Computed values

Q: What does HSE06 give for lead at the aluminum position (site 1 of 2) in D022 VAl3 (1 of 27 replaced)?
A: The density of electronic states g(E) within roughly 0.4 eV on either side of the Fermi level is 0.108 states/eV per atom.

Task: estimate the HISS result for a neutral Hf-on-Ti antisite in Hf2TiN2O3 (space group Amm2) (48-atom cell).
Answer: calculated largest gap near EF 3.990 eV and calculated electronic gap between occupied and empty levels 3.990 eV

Task: estimate the PBEsol result for the (110) facet of Ca-Pt-Au compound Ca2PtAu (space group P4/mmm, tetragonal) (5.0 Å slab).
Answer: work function φ 2.7 eV

Task: estimate the SOGGA result for the (010) facet of Ti-W-Ir compound Ti6WIr5 (space group Cmmm, orthorhombic) (19.3 Å slab).
Answer: density of electronic states g(E) within roughly 0.2 eV on either side of the Fermi level 0.650 states/eV per atom

Q: What does r2SCAN give for the (001) facet of Ta-Nb compound TaNb2 (space group I4/mmm, tetragonal) (9.8 Å slab)?
A: The E_surf is 2.4 J/m².

Q: What does PBEsol give for a neutral missing selenium atom (3-fold site) in Co5Se8 (cobalt selenide) (space group I-4m2, tetragonal) (26-site supercell)?
A: The density of electronic states g(E) within roughly 0.4 eV on either side of the Fermi level is 0.659 states/eV per atom.

Q: What does r2SCAN give for C substituting for N (site 3 of 3) in Hf3ZrN3 (space group R3m) (1 in 12)?
A: The density of electronic states g(E) within roughly 0.4 eV on either side of the Fermi level is 0.422 states/eV per atom.

Q: What does LDA give for the (100) facet of BeHg2Te3 (beryllium mercury telluride) (space group Cmc21, orthorhombic) (13.1 Å slab)?
A: The calculated direct band gap is 0.993 eV.

Q: What does mBEEF give for yttrium at the niobium position in Nb2AlC MAX phase (1 of 16 replaced) (remark: doubtful: it includes the strain energy of another functional's geometry)?
A: The ΔE_sub is 1.0 eV.

Task: estimate the r2SCAN+D3(BJ) result for Sc7BiO4S8 (space group I4mm, tetragonal).
Answer: density of electronic states g(E) within roughly 0.4 eV on either side of the Fermi level 0.101 states/eV per atom and excess enthalpy over a mechanical mixture of P4/nmm Bi2OS2 and P4/nmm Sc2OS2 40.78 meV per atom

Task: estimate the r2SCAN result for the (10-10) surface of NbCr2 (space group P63/mmc) (12.6 Å film).
Answer: average nearest-neighbor distance 2.469 Å, slab thickness between the outermost nuclei 11.03 Å and shortest nearest-neighbor distance 2.187 Å

Task: estimate the vdW-DF2 result for the (11-20) facet of rock-salt SnTe (4.4 Å slab).
Answer: E_vac − E_CBM 4.1 eV
When SnTe (cubic, Fm-3m) is measured, the electron affinity is 4.5 eV (298 K).

Q: What does PBEsol give for HgGeSe (space group P21/m, monoclinic) (remark: without LO-TO splitting)?
A: The highest-frequency Γ mode without LO–TO splitting is 169 cm⁻¹.

Task: estimate the LDA result for the (101) surface of VIr2 (space group I41/amd) (7.4 Å film).
Answer: total magnetic moment per atom 0.0 Bohr magnetons per atom

Task: estimate the r2SCAN result for a (101) film of Mn2Co4Ga2C (manganese cobalt gallium carbide) (about 8 Å thick, orientation given in the ordered crystal's axes, with iron in place of the outermost cobalt) (remark: doubtful).
Answer: work function φ 4.5 eV

Task: estimate the HSE06+D3 result for a sheet of PoHgSe2 (space group C2/m, monoclinic) (3-layer).
Answer: conduction-band effective mass 0.30 m0

Q: What does r2SCAN give for Sr3As2 (strontium arsenide) (space group P-3m1, trigonal) (remark: doubtful: it relaxed to a cell whose proportions differ from the given one's by over 8%)?
A: The V/N is 33 Å³ per atom.

Task: estimate the r2SCAN+D3(BJ)-ATM result for KLiS (potassium lithium sulfide) (space group P63/mmc, hexagonal).
Answer: V/N 22 Å³ per atom

Task: estimate the HSE06 result for a neutral missing zinc atom (site 2 of 3) in CdZn5O6 (cadmium zinc oxide) (space group C222, orthorhombic) (pure-element reservoirs, 24-atom supercell) (remark: doubtful: it includes the strain energy of another functional's geometry).
Answer: formation energy 6.5 eV

Q: What does r2SCAN give for the (100) surface of Fe5Ga (space group C2/m) (6.9 Å film)?
A: The total magnetic moment per atom is 2.3 Bohr magnetons per atom.

Q: What does LDA give for the Hf-Cu-Ga compound Hf3CuGa3 (space group C2/m, monoclinic) (remark: doubtful: it includes the strain energy of another functional's geometry)?
A: The enthalpy of formation is -0.5 eV atom⁻¹.

Q: What does SevenNet-l3i5+D3(BJ) (machine-learned potential) give for Ag2HgSnS3Te (space group Cm, monoclinic) (remark: without LO-TO splitting)?
A: The highest-frequency Γ mode without LO–TO splitting is 320 cm⁻¹.

Task: estimate the r2SCAN result for the (100) surface of Na2CdTiO4 (space group I-4) (10.2 Å film).
Answer: E_vac − E_CBM 3.3 eV

Q: What does r2SCAN give for Ta2WGe6 (tantalum tungsten germanide) (space group C222, orthorhombic)?
A: The lattice parameter along the a axis is 4.915 Å, the cell length b is 8.595 Å, the lattice parameter c is 6.697 Å, the density is 11.52 g cm⁻³, the average nearest-neighbor distance is 2.637 Å and the shortest nearest-neighbor distance is 2.629 Å.

Task: estimate the r2SCAN result for a neutral missing strontium atom in SrCaMgPSb (space group Cmc21, orthorhombic) (30-site supercell) (remark: doubtful: the result may have an error that comes from the set-up or the analysis).
Answer: mean outward NN displacement Δr around the defect 0.020 Å

Q: What does BEEF-vdW give for a sheet of TaPtS2Se2 (space group Cm) (1 layer)?
A: The enthalpy of formation is -0.5 eV atom⁻¹.

Task: estimate the LDA result for a sheet of PtNb2S6 (space group C2/m) (2 layers).
Answer: density of electronic states g(E) within roughly 0.2 eV on either side of the Fermi level 0.153 states/eV per atom

Task: estimate the vdW-DF result for the Ca-Sc-Zn compound CaScZn4 (space group F-43m, cubic).
Answer: density of electronic states g(E) within roughly 0.4 eV on either side of the Fermi level 0.551 states/eV per atom

Q: What does HSE06+D3(BJ) give for niobium at the vanadium position in VTe2H (space group R3m, rhombohedral) (1 of 13 replaced)?
A: The calculated largest gap near EF is 1.252 eV and the calculated electronic gap between occupied and empty levels is 1.252 eV.

Task: estimate the MS-PBEl result for the (100) facet of RbSr2TaO5 (rubidium strontium tantalum oxide) (space group Immm, orthorhombic) (8.0 Å slab).
Answer: E_vac − E_CBM 0.8 eV

Task: estimate the r2SCAN result for Sb substituting for Te (site 2 of 4) in Pb5SnTe6 (space group P2/m) (1 in 12) (remark: doubtful: the cells may differ in a second way, such as a distortion that only some of them made, so their differences needn't come from the stated change).
Answer: lattice parameter along the a axis 7.932 Å, cell length b 4.541 Å, lattice parameter c 11.41 Å, mean dopant–neighbour distance over the 6 closest atoms 3.161 Å and volumetric strain based on volume per atom -0.573 %

Q: What does PBEsol give for the (100) facet of α-Na2UO4 (8.5 Å slab)?
A: The VBM depth below vacuum is 5.7 eV.